At the r²SCAN with the RPA's correction level, a neutral Ta vacancy in alpha-Ta$_{5}$Si$_{3}$ (No. 140) shows a RPA-corrected tantalum vacancy formation energy of 2.46 eV.